DFT results

[DFT (r2SCAN)] Sc6Co5Ir [Cmmm, No. 65]: sizes of spin moments (with spin-orbit coupling, Co) = 1.22 μB
[r2SCAN+rVV10] Rb2PtH2 [R-3m, No. 166]: cohesive energy with spin-orbit coupling = 2.69 eV/atom
[r2SCAN+rVV10] Ra2P7I [P21/m, No. 11]: energy above hull = 0.0 meV/atom, cohesive energy = 3.81 eV/atom, density = 4.72 g/cm³, formation energy with spin-orbit coupling = -0.843 eV/atom
[r2SCAN+rVV10] C18H20MnN4O6S2 [P-1, No. 2]: site moments (Mn) = 4.12 μB
[DFT (r2SCAN)] Sc2Pd4GaSi [Amm2, No. 38]: formation energy = -0.9 eV/atom
[hybrid DFT (HSE06)] C14H18Br2N2 [P1]: theoretical least direct gap = 3.29 eV, theoretical band gap with spin-orbit coupling = 3.12 eV, theoretical least direct gap with spin-orbit coupling = 3.20 eV
[r2SCAN+rVV10] C6H5O7PSSn2 [P-1, No. 2]: field gradient Vzz (P) = -2.25 ×10²¹ V/m², field gradient's asymmetry (P) = 0.58, field gradient Vzz (S) = -1.88 ×10²¹ V/m², field gradient's asymmetry (S) = 0.97, quadrupole coupling size (S) = 3.15 MHz, highest NQR line (S) = 1.81 MHz
[r2SCAN+rVV10] SrCaIrSi [R3m, No. 160]: mean Bader basin volume (Sr) = 30.4 Å³, mean Bader basin volume (Ca) = 31.6 Å³, mean Bader basin volume (Ir) = 36.4 Å³, mean Bader basin volume (Si) = 18.3 Å³